Within r2SCAN on HSE06 geometries, interstitial N next to interstitial O in diamond cubic Si [Fd-3m] (charge 0, spin 1/2, about Cs symmetry, nucleus: Si with 1 N at 1.72 Å and 2 Si at 2.29 Å, with the most spin) (remark: this charge is never the stable one; the isotropic part lacks core polarization) is found to have a ²⁹Si isotropic hyperfine coupling constant of -215 MHz and an A_dip(²⁹Si) (A∥ = A_iso + 2A_dip) of -48.6 MHz.